When W solute at the Σ3 (111)[1-10] STGB in fcc Ir (area per solute atom of 0.77 nm²) is calculated with RPBE (remark: the same calculation in r2SCAN missed its lab check), the energy change on moving the solute from a substitutional site in bulk Ir to the most stable segregation site is -0.07 eV.

When interfacial Ru in the Ir(111)/Al2O3(0001) coincidence interface (alpha polymorph of Al2O3, Al-terminated) (solute coverage 1 atom per 0.77 nm², 3:1 coincidence cell, 30° rotation, Al2O3 strained -1.1% and -1.1%) is calculated with RPBE (remark: not checked against measurements; an idealized interface, with no sites tried inside the Al2O3; the cell's two interfaces act on each other across the thin layer), the energy change on moving the solute from a substitutional site in bulk Ir to the most stable segregation site is -0.10 eV.